Computed values

Calculations on a 180°-twisted (antiparallel) HfSe2 bilayer whose stacking slides from AbC AcB to AbC BaC (ε_biaxial = -2%, registry given bottom first, anions in caps) with HSE06-D3(BJ) on r2SCAN+rVV10 geometries (remark: not checked against measurements) yield a change in the electrostatic potential step (top vacuum minus bottom vacuum) of -124.9 mV and a 2D ferroelectric polarization (half the magnitude of the out-of-plane dipole change per area on switching) of 0.553 pC/m.